Simulation summary

1. TaMo6 [R-3m], -1% biaxial strain in the (0001) plane: r2SCAN (remark: without LO-TO splitting) top zone-centre optical mode 238 1/cm